Calculated properties

Compound	Space group	System	Method	Remark	Specific surface energy [J/m^2]	expt.
WC-type MoN	P-6m2	(11-20)-oriented surface, 5.7 Å thin film	r2SCAN	doubtful: it includes the strain energy of another functional's geometry	2.0	-
PtPdMg2	C2/m	(010)-oriented surface, 4.5 Å thin film	PBE	-	1.1	-
Al2NP	R3m	(11-20)-oriented surface, 8.6 Å thin film	PBE	doubtful: it includes the strain energy of another functional's geometry	0.4	-
ordered ZnS0.5Se0.5	P3m1	(11-20)-oriented surface, 5.8 Å thin film	BLYP+D3	doubtful: it includes the strain energy of another functional's geometry	0.8	-
Co2GaAl	P4/mmm	(110) surface, 4.1 Å film	LDA	doubtful: it includes the strain energy of another functional's geometry	2.5	-
CaMg	Cmmm	(100) surface, 5.9 Å film	MEAM (force field)	-	0.6	-
ordered W0.5Mo0.5Sb	P-6m2	(11-20)-oriented surface, 5.4 Å thin film	AM05	doubtful: it includes the strain energy of another functional's geometry	0.8	-
wurtzite InSb	-	(10-10)-oriented surface, 15.9 Å thin film	SevenNet-0 (machine-learned potential)	-	0.3	-
Co4Cu	Immm	(001)-oriented surface, 18.2 Å thin film	r2SCAN	doubtful: it includes the strain energy of another functional's geometry	2.7	-
TlGaSe2	I4/mcm	(100)-oriented surface, 11.7 Å thin film	r2SCAN	doubtful: it includes the strain energy of another functional's geometry	0.2	-
ZrSn2	Fddd	(010) surface, 12.1 Å film	PET-OMAD-S (machine-learned potential)	-	1.3	-
Ru	Fm-3m	(111)-oriented surface, 15.2 Å thin film	r²SCAN+rVV10	-	3.0	-
rock-salt NiO	-	(001)-oriented surface, 10.2 Å thin film	PBEsol+U	doubtful: it includes the strain energy of another functional's geometry	0.0	-
NiAl6	R-3m	(11-20)-oriented surface, 7.1 Å thin film	PET-OMat-S (machine-learned potential)	-	1.1	-
rock-salt BaSe	-	(110)-oriented surface, 11.6 Å thin film	r2SCAN	-	0.7	-
AuPdSn2	P-3m1	(11-20)-oriented surface, 6.3 Å thin film	PBE	-	0.7	-
InGaNSb	P3m1	(11-20)-oriented surface, 7.7 Å thin film	PBE	-	0.2	-
MnFeCo	I4mm	(100)-oriented surface, 5.6 Å thin film	MEAM (force field)	-	2.0	-
CuAl2-type Ta2Ni	-	(101)-oriented surface, 7.7 Å thin film	EAM (force field)	-	2.3	-
NiAs-type NiBi	-	(10-10)-oriented surface, 3.6 Å thin film	PBEsol	-	0.8	-
MgCuAs	P4/nmm	(001)-oriented surface, 18.7 Å thin film	rev-vdW-DF2	doubtful: it includes the strain energy of another functional's geometry	0.7	-
ScRuGe	P-62m	(10-10) surface, 17.8 Å film	PBEsol	doubtful: it includes the strain energy of another functional's geometry	2.2	-
B11 TiAg	P4/nmm	(100) surface, 10.2 Å film	EAM (force field)	-	1.3	-
In	I4/mmm	(100)-oriented surface, 11.5 Å thin film	r2SCAN	-	0.5	In (I4/mmm): mean surface energy = 0.6 J/m²